{"compound": "trigonal Ge3Te2Cl6", "space_group": "P-3, trigonal", "system": "wavelength: 555, thickness: 200", "method": "r²SCAN+rVV10", "smallest principal plasma frequency ħω_p [eV]": 0.00, "second-highest principal plasma energy divided by the highest": 1, "width of the transparency window above the lowest plasmon [eV]": 0.00, "optical reflectivity at a wavelength of 555 nm [%]": 18, "plasmonic figure of merit −ε′/ε″ at 555 nm": 0.00, "lightness in CIE L*a*b* colour space": 49}
{"compound": "rhombohedral CuNdCsTe3", "space_group": "R3m, rhombohedral", "method": "r²SCAN", "smallest principal plasma frequency ħω_p [eV]": 0.73, "second-highest principal plasma energy divided by the highest": 1, "α_sol (flat surface) [%]": 71, "plasmonic figure of merit −ε′/ε″ at 1550 nm": 0.68, "optical reflectivity at a wavelength of 1550 nm [%]": 58, "ΔR between polarizations at 1550 nm [points]": 34}
{"compound": "cubic Hf12CaLi3N16", "space_group": "Im-3m, cubic", "method": "r²SCAN", "smallest principal plasma frequency ħω_p [eV]": 5.52, "second-highest principal plasma energy divided by the highest": 1, "α_sol (flat surface) [%]": 43, "visible light transmittance of a film 10 nm thick [%]": 84, "plasmonic figure of merit −ε′/ε″ at 633 nm": 0.00, "optical reflectivity at a wavelength of 633 nm [%]": 13}
{"compound": "tetragonal bismuth dioxide (BiO2)", "space_group": "P42/mnm, tetragonal", "method": "r²SCAN", "smallest principal plasma frequency ħω_p [eV]": 3.62, "second-highest principal plasma energy divided by the highest": 1, "α_sol (flat surface) [%]": 65, "visible light transmittance of a film 10 nm thick [%]": 86, "plasmonic figure of merit −ε′/ε″ at 633 nm": 0.00, "optical reflectivity at a wavelength of 633 nm [%]": 7}
{"compound": "tetragonal TaSr2O4", "space_group": "I4/mmm, tetragonal", "method": "r²SCAN", "smallest principal plasma frequency ħω_p [eV]": 0.58, "second-highest principal plasma energy divided by the highest": 1, "α_sol (flat surface) [%]": 65, "visible light transmittance of a film 10 nm thick [%]": 94, "plasmonic figure of merit −ε′/ε″ at 633 nm": 0.00, "optical reflectivity at a wavelength of 633 nm [%]": 23}
{"compound": "cubic LaSr3Ge4O12", "space_group": "Im-3m, cubic", "method": "r²SCAN", "smallest principal plasma frequency ħω_p [eV]": 3.41, "second-highest principal plasma energy divided by the highest": 1, "α_sol (flat surface) [%]": 61, "visible light transmittance of a film 10 nm thick [%]": 98, "plasmonic figure of merit −ε′/ε″ at 633 nm": 0.00, "optical reflectivity at a wavelength of 633 nm [%]": 0.00}
{"compound": "SrNbO3", "space_group": "Pnma", "method": "r²SCAN", "smallest principal plasma frequency ħω_p [eV]": 4.63, "second-highest principal plasma energy divided by the highest": 0.99, "α_sol (flat surface) [%]": 36, "visible light transmittance of a film 10 nm thick [%]": 97, "plasmonic figure of merit −ε′/ε″ at 633 nm": 3.77, "optical reflectivity at a wavelength of 633 nm [%]": 77}
{"compound": "La2BiO2", "space_group": "I4/mmm", "method": "r²SCAN", "smallest principal plasma frequency ħω_p [eV]": 0.17, "second-highest principal plasma energy divided by the highest": 1, "α_sol (flat surface) [%]": 52, "visible light transmittance of a film 10 nm thick [%]": 92, "plasmonic figure of merit −ε′/ε″ at 633 nm": 0.00, "optical reflectivity at a wavelength of 633 nm [%]": 40}